Calculated properties

At the HSE06 at r2SCAN's lattice level, the nitrogen–tantalum complex (N(O)–Ta(Hf)) in ferroelectric orthorhombic HfO2 (charge 0, at a 4-fold site of O, C1 symmetry, local vibrational mode: the only one) (remark: its lab check passed, but had no case like this; may lie within the host's longitudinal optical band) shows a harmonic wavenumber of 810 cm⁻¹. According to PBEsol, intergranular diffusion of Ru along the Σ5 (210)[001] symmetrical tilt boundary in fcc Rh (remark: the same calculation in r2SCAN missed its lab check; not relaxed in its magnetic state) has a segregation energy from the Rh lattice interior, most stable bulk site as reference (negative = stable segregation) of -0.05 eV. According to HSE06 on r2SCAN geometries, a Ga atom (bonded to 3 O and 1 H; to 4 O without the defect; 1.80 Å from the defect) at an O vacancy holding two H (charge +2; as one H on metal and a hydroxyl; the missing O was bonded to 2 Ga and 1 Zn; nearest metals Ga at 1.9 Å, Ga at 1.9 Å, Ga at 3.5 Å, Zn at 3.8 Å and Ga at 3.8 Å) in amorphous gallium-zinc oxide (1:1 Ga:Zn) (remark: such values missed their lab check; a learned potential made the glass; includes a lasting rearrangement of the glass) has a quadrupole interaction constant C_Q of the ⁷¹Ga nucleus of 26.1 MHz. According to LAK on r2SCAN geometries, an O atom (bonded to 2 In and 2 Zn; 3.55 Å from the defect) at an O vacancy holding two H (charge +2; as one H on metal and a hydroxyl; the missing O was bonded to 3 In; nearest metals In at 2.0 Å, In at 2.1 Å, In at 2.3 Å, Zn at 3.4 Å and In at 3.6 Å) in amorphous indium-zinc oxide (5:1 In:Zn) (remark: such values missed their lab check; a learned potential made the glass) has a nuclear quadrupole coupling constant C_Q of ¹⁷O of 2.66 MHz. At the r2SCAN level, V_In at the P core of the Lomer edge dislocation in cubic InP (F-43m, cubic) (Burgers vector 1/2⟨110⟩, line along ⟨110⟩, glide plane (001), core structure: 5/7 ring, one defect per 16.7 Å of line) (remark: this method missed its lab check in Si; includes the potential of a charged line, which depends on the cell; the crystal between the cell's cores is strongly sheared; a neighbour fills the vacancy at the core or in the bulk) shows a defect–dislocation interaction energy, attraction counted as positive, Fermi energy 0.37 eV above the valence band edge of 2.23 eV and a defect–dislocation interaction energy, attraction counted as positive, Fermi energy 0.61 eV above the valence band edge of 2.23 eV. At the HSE06 level, Os on Ti's site in rutile TiO2 (P42/mnm) (charge 0, spin 1, about D2h symmetry, nucleus: O with 3 Ti at 1.94 to 1.98 Å, 4.59 Å from the atom with the most spin, mean of 8 alike) shows a ¹⁷O HFC principal value Aii (lowest in magnitude) of 0.09 MHz, a ¹⁷O A-tensor eigenvalue of intermediate magnitude of 0.14 MHz, a ¹⁷O HFC principal value Aii (greatest in magnitude) of -0.58 MHz and a core-polarization contribution to the ¹⁷O isotropic hyperfine coupling constant of 0.13 MHz. According to ωB97M-V/SMD//B3LYP-D4, H3PO4 attack on a Ge(OH)-OGeOH cluster representing GeO with Ge–O bond rupture in aqueous medium (3 extra explicit H2O, [etchant] = 1 M, associative pathway) (remark: this method missed its lab check) has an electronic energy of the pre-reaction complex with respect to the separated reactants of -46.3 kJ/mol, a ΔE_elec of the first intermediate (adduct) vs. separated reactants of -76.0 kJ/mol, a ΔE_elec of the H-transfer transition state TS2 vs. separated reactants of -70.3 kJ/mol, an Eel(INT2, adduct) − Eel(separated reactants) of -87.1 kJ/mol and an Eel(product complex) − Eel(separated reactants) of -83.3 kJ/mol. According to ωB97M-V//ωB97X-D3(BJ), the gas-phase oxidative addition Ir(MeCp) + H2S → IrH(MeCp)(SH) (remark: this method missed its lab check on activation energies; strong spin-orbit coupling is left out) has a ΔH‡ (298 K, triplet path, vs. separated reactants) of -138.1 kJ/mol. According to r2SCAN, polar orthorhombic (Pca21) ZrO2 with Al on 6.25% of the cation sites and H on 3.12% of the anion sites (unstressed, one Zr30Al2O62H2 SQS, +P to −P along the lowest unconstrained path located, 32 f.u. switched) (remark: not checked against measurements) has a ferroelectric switching barrier of 33.2 meV per formula unit. According to r2SCAN, Nb segregated at the Σ3 (112)[1-10] symmetric tilt grain boundary in fcc Cu (substitutional for Cu in the GB plane, 0.63 nm² per solute) (remark: this method missed its lab check) has an impurity segregation energy with respect to the substitutional position in bulk Cu (negative = attractive) of -0.09 eV. According to r2SCAN+rVV10, TiF4 adsorbed on bare cubic TaN(100), distorted (coverage 0.65 per nm², intact) (remark: the thin slab distorts; the surface is metastable, as it has a lower form) has a deformation energy of the surface of 0.49 eV, an E_def(adsorbate) of 4.50 eV, an E_int between the deformed adsorbate and surface of -9.05 eV, a nonlocal dispersion contribution to the adsorption energy of -0.49 eV, an adsorption ΔZPE of 0.01 eV and a harmonic wavenumber of the highest-frequency adsorbate mode of 487 cm⁻¹. According to rev-vdW-DF2, the reaction SiBrN(CH3)2* → SiN(CH3)2* + Br* on Si-terminated HfSi(210) (axes b < c < a) (remark: this method missed its lab check) has an ETS − EIS, with the adsorbed reactant as initial state of 0.04 eV. At the HSE06 on r2SCAN geometries level, an O atom (bonded to 3 In and 1 Ga; 3.46 Å from the defect) at an O vacancy with one H 4.1 Å away (charge -1; as H on metal; the missing O was bonded to 1 In and 2 Ga; the metals nearest to the vacant site are In at 1.6 Å, In at 1.6 Å, In at 2.9 Å, In at 3.2 Å and Ga at 3.5 Å) in amorphous indium-gallium oxide (2:1 In:Ga) (remark: such values missed their lab check; a learned potential made the glass; metals trap two of the electrons, and in HSE06 such forms are almost never as stable as charge +1) shows a nuclear quadrupole coupling constant C_Q of ¹⁷O of -2.93 MHz. At the LAK on r2SCAN geometries level, a Zn atom (bonded to 5 O at 2.02 to 2.20 Å) in amorphous indium gallium zinc oxide with an atomic ratio of In:Ga:Zn = 1:2:1 (sample 6, generated by quenching, no defect introduced) (remark: such values missed their lab check; a learned potential made the glass; the sign means little, as η is near 1) shows a ⁶⁷Zn NMR quadrupolar coupling parameter C_Q of 8.6 MHz. At the r2SCAN+rVV10//rev-vdW-DF2 level, the SiH3CH3* → CH3* + SiH3* step on Si-terminated tetragonal-phase MoSi2(112) at an O pre-coverage of 12.1 nm⁻² (slab area 1.24 × 10⁻¹⁴ cm² per cell) (remark: the same calculation in rev-vdW-DF2 missed its lab check on clean surfaces' barriers; the layer has a lower arrangement that the search missed; the surface itself rearranges; may include a further rebuilding of the surface; only an estimate, as no saddle converged; it binds differently on the clean surface) shows a transition-state destabilization relative to the clean surface, both energies referenced to the gas (positive = less stable) of -0.50 eV. At the PBEsol on r2SCAN geometries level, lanthanum diffusion by exchange with a vacancy in cubic RuAl (Pm-3m, cubic) (starting from La_Ru + V_Ru, lowest-energy pair with La moved to the Al site) (remark: not checked against measurements; the host rearranges differently round the pair and the lone vacancy) shows a binding energy of the solute–vacancy pair (positive values mean binding) of 0.99 eV.